First-principles data

AlGaSe$_3$ (Cmc2$_1$, orthorhombic), +2% axial strain in the [001] direction; rev-vdW-DF2; volume 24.0 Å³ per atom